Simulation summary

Crystal, Space group, Method, Net moment [μB/atom]
K2SiN2, Ibam, DFT-r2SCAN, 0.00
scheelite-type BaWO₄, "I4₁/a, no. 88", r2SCAN+rVV10, 0.00
CaFeTeO₆, "C2, no. 5", DFT-r2SCAN, 0.00
half-Heusler MgPtSb, -, DFT-r2SCAN, 0.00